DFT results

α-Al₂O₃, Ca on the Al site complexed with Cl on the O site (CaAl–ClO) by PBE0 -> pairing energy for Ca(Al)• + Cl(O)• → (Ca(Al)-Cl(O))•• (energy cost of separating the pair) 0.54 eV, pairing energy for Ca(Al)× + Cl(O)• → (Ca(Al)-Cl(O))• (energy cost of separating the pair) 0.87 eV, pairing energy for Ca(Al)′ + Cl(O)• → (Ca(Al)-Cl(O))× (energy cost of separating the pair) 1.02 eV
HfZrO4 [Pc], La on Hf's site next to a vacancy of O, an ordered alloy by DFT-r2SCAN -> pairing energy for La(Hf)× + V(O)•• → (La(Hf)-V(O))•• (energy cost of separating the pair) 0.91 eV, pairing energy for La(Hf)′ + V(O)•• → (La(Hf)-V(O))• (energy cost of separating the pair) 1.26 eV, pairing energy for La(Hf)′ + V(O)• → (La(Hf)-V(O))× (energy cost of separating the pair) 1.07 eV, pairing energy for La(Hf)′ + V(O)× → (La(Hf)-V(O))′ (energy cost of separating the pair) 0.39 eV, pairing energy for La(Hf)′ + V(O)′ → (La(Hf)-V(O))′′ (energy cost of separating the pair) 0.32 eV, pairing energy for La(Hf)′ + V(O)′′ → (La(Hf)-V(O))′′′ (energy cost of separating the pair) 0.40 eV